rev-vdW-DF2 predicts that the process Hf(NH)Cl2(a) → Hf(HCl)NCl(a) at the Hf/N-terminated HfN(100) surface has a dTS(N-H), breaking bond of 3.18 Å, a Cl···H distance in the TS geometry (bond making) of 1.31 Å, a ν‡ (magnitude of the imaginary frequency, fixed slab) of 113 cm-1, a net QTAIM charge on the adsorbate in the transition state of -0.63 e and a zero-point energy contribution to the forward activation barrier of -0.09 eV.
RPBE//rev-vdW-DF2 gives Zn(C2H5)2 adsorbed on Mo(110) precovered with 5.3 I per nm² (1.12 nm² cell) (remark: the same calculation in rev-vdW-DF2 missed its lab check on clean surfaces) an adsorbate binding energy (negative = attractive) of 0.96 eV.
HSE06 predicts that interstitial O near the SiO2/GaN interfaces on both polar faces (in GaN, 0.1 Å from the Ga-face GaN(0001)/SiO2 interface (no. 1), bonded to 2 Si for q = 0 and 2 Ga for q = -2) (remark: one site in one model; this method missed its lab check) has a Fermi-contact term A_iso for O-17, atom of highest spin density, q = -1 of -29.4 MHz.
optB88-vdW//rev-vdW-DF2 gives the reaction IrCp(CO)2* + O* → Ir(cyclo[CCHCHCHCH])(CO)2* + OH* on Ir(100) (remark: the same calculation in rev-vdW-DF2 missed its lab check; an adsorbate's ring lies on the surface, and has nearly left its metal) a transition-state energy relative to the separately adsorbed reactants of 1.53 eV.
r2SCAN gives an O atom (bonded to 4 In; 2.64 Å from the defect) at an O vacancy (charge +2; the missing O was bonded to 3 In and 1 Zn; nearest metals In at 2.5 Å, In at 2.6 Å, Zn at 2.7 Å, In at 2.9 Å and In at 3.4 Å) in amorphous In-Ga-Zn oxide (In:Ga:Zn = 3:1:1) (remark: not checked against measurements; a learned potential made the glass; without the cell's charged background, about 0.2 eV higher per unit of positive charge; with the core hole its sign may differ) an initial-state O 1s core-level binding energy shift relative to the O average in the defect-free film of 0.57 eV and a change in the atom's initial-state O 1s binding energy on introducing the defect of 0.41 eV.
r2SCAN+rVV10 gives a shorted capacitor of polar (Pca21) Hf0.5Zr0.5O2 (001) on Ti-ended TiN(111) and under RuAl(110) (8 cation planes thick, ordered alloy, rock-salt TiN and CsCl-type RuAl strained to fit the film, abrupt single-domain model, polarization counted from cubic fluorite, polarized away from the top interface, at the interface that the polarization points away from) (remark: not checked against measurements; the film became distorted at an interface) a N_contacts/A for O(film)–Al(electrode) of 7.6 per nm², a minimum distance between O in the film and Al in the electrode of 1.83 Å, an average contact length d_avg from oxygen in the film to aluminum in the electrode of 1.87 Å, a N_contacts/A for O(film)–Ru(electrode) of 11.4 per nm², a minimum distance between O in the film and Ru in the electrode of 2.13 Å and an average contact length d_avg from oxygen in the film to ruthenium in the electrode of 2.23 Å.
PBEsol gives a cobalt interstitial (Co_i) in aluminium nitride (q = +1, 2 unpaired spins) an on-site force constant of Co along the softest direction of 8.3 eV/Å², an on-site IFC of Co (intermediate axis) of 19.1 eV/Å² and a maximum principal value of the onsite force-constant tensor Φii of the cobalt atom of 19.1 eV/Å².
PBEsol ΔSCF on r2SCAN+rVV10 geometries predicts that a surface Ti atom (bonded to 5 O, and to Br of the adsorbate; 2.4 Å below the adsorbate-free surface's top heavy atom) beside reacted HBr (split into Br (on Ti) and H (on O)) on chlorinated rutile TiO2(110), with 2.6 terminal Cl and 2.6 bridging Cl per nm² (coverage 0.87 per nm²) (remark: its lab check passed, but had no case like this; the substrate's Ti line converged slowly; other products may be lower; less sure, as electrons probably drifted into a level that the hole pulls down; less sure for a transition metal in a compound) has a Ti 2p3/2 chemical shift referenced to the substrate's own Ti 2p3/2 line of -0.10 eV.
LDA + Kubo-Greenwood on PBEsol geometries gives structurally amorphous Co65Ti35 (melt-quench structure, initially aligned spins, no thermal disorder) (remark: the same calculation in PBEsol missed its lab check on glasses; a learned potential made the glass) a ρ0 of the parallel-spin channel alone, relative to the starting moments of 290 micro-ohm cm and a residual resistivity of the antiparallel spin channel taken alone of 280 micro-ohm cm.
ωB97M-V/SMD//B3LYP-D4 predicts that Ta-O bond breaking by HF(aq) in Ta2O5 modeled as a TaO(OH)2-OTaO(OH)2 cluster (1 M etchant, 2 more waters treated explicitly, bond from the metal to the incoming group forms first) (remark: this method missed its lab check; the vibrations don't confirm a saddle; the metal has fewer neighbors than in many solids, so may react far more easily than its film; the metal may hold too few waters; ωB97M-V's barriers on metals are below measured ones; forms with a further bridge, which can be much lower, were left out) has a largest free energy barrier at 25 °C measured from the reactants or any preceding minimum of 67.0 kJ mol⁻¹ and a log₁₀(k_TST/s⁻¹) per bond (25 °C, [etchant] = 1 M) of 1.1.
rev-vdW-DF2 predicts that a parallel-aligned MoS2 bilayer undergoing in-plane interlayer translation from AbA BcB to AbA CaC registry (with +1% biaxial strain applied, stacking notation starts at the bottom, capitals mark anions) (remark: not checked against measurements; this method probably binds layers somewhat too strongly) has a layer-layer binding energy of 22.36 meV/Å^2, an energy barrier to lateral sliding of the layers of 16.88 meV per unit cell and an interlayer sliding barrier per unit area of 1.910 meV/Å^2.
r2SCAN ΔSCF on r2SCAN+rVV10 geometries predicts that an N atom (bonded to 2 C and Si, and to Cu of the surface; one of 2 alike) of intact adsorbed SiMe(NMe2)3 on uncovered (111) face of copper (adsorption density 1.14 nm⁻²) (remark: not checked against measurements; the hole is probably overscreened in this small cell) has a core-level N 1s binding-energy shift (relative to N bonded to 2 C and Si in gaseous SiMe(NMe2)3, after adding the adsorbate-free surface's work function) of 0.61 eV and a final-state (screening) part of the N 1s shift (relative to N bonded to 2 C and Si in gaseous SiMe(NMe2)3, after adding the adsorbate-free surface's work function) of -2.17 eV.